DFT results

As on Ga's site with added H near the interface of Al2O3 on As-terminated In0.5Ga0.5As(001), 8.3 Å into the In0.5Ga0.5As from interface 1, the upper As-terminated (001) face of In0.5Ga0.5As against Al2O3 by HISS (remark: one site in one model; shallow levels aren't counted; the passivant doesn't stay bonded at the defect) => q (E$_{VBM}$ ≤ E$_{F}$ ≤ E$_{CBM}$, In$_{0.5}$Ga$_{0.5}$As) 1 e